Computed values

- gaseous HfI3, 10 Pa in 100 Pa of N2: unimolecular rate theory on ωB97M-V//PBE0-D3(BJ) (remark: this method missed its lab check on main-group rates; spin-contaminated) log k upper limit (base 10, k in s⁻¹) for total one-step unimolecular decomposition at 100 °C -31.5, log k upper limit (base 10, k in s⁻¹) for total one-step unimolecular decomposition at 200 °C -22.2, log k upper limit (base 10, k in s⁻¹) for total one-step unimolecular decomposition at 300 °C -16.3, log k upper limit (base 10, k in s⁻¹) for total one-step unimolecular decomposition at 400 °C -12.2
- gaseous Ru(PF3)5, 10 Pa in 100 Pa of N2: unimolecular rate theory on ωB97M-V//PBE0-D3(BJ) (remark: this method missed its lab check on main-group rates) log k upper limit (base 10, k in s⁻¹) for total one-step unimolecular decomposition at 200 °C 0.1